Simulation summary

## elementary step cyclo[C(CC)CCH(O)CHCHCH]* → cyclo[C(CC)CCH(O)CCHCH]* + H* on the Mo(111) surface
harmonic transition-state theory on optB88-vdW//rev-vdW-DF2 results
remark: the same calculation in rev-vdW-DF2 missed its lab check on barriers
log10 of the forward rate constant in s⁻¹ (200 °C): -0.6
log10 of the forward rate constant in s⁻¹ (300 °C): 1.9
log10 of the forward rate constant in s⁻¹ (400 °C): 3.6
log10 of the backward rate constant in s⁻¹ (300 °C, per site at unit coverages): 3.8

## surface reaction Ru(acac)2(ads) → Ru(CH₃C(O)CHC(CH₂)O)(acac)(ads) + H(ads) on Ru(10-15), acac: acetylacetonate
harmonic transition-state theory on optB88-vdW//rev-vdW-DF2 results
remark: the same calculation in rev-vdW-DF2 missed its lab check on barriers
log10 of the forward rate constant in s⁻¹ (200 °C): 8.6
log10 of the forward rate constant in s⁻¹ (300 °C): 9.2
log10 of the forward rate constant in s⁻¹ (400 °C): 9.7
log10 of the backward rate constant in s⁻¹ (300 °C, per site at unit coverages): 3.3